one Ga atom on free-standing monolayer 1H-MoS2 with two neighbouring S vacancies in the upper face, where it lands from above by r²SCAN+rVV10 → shortest Ga-S distance 2.91 Å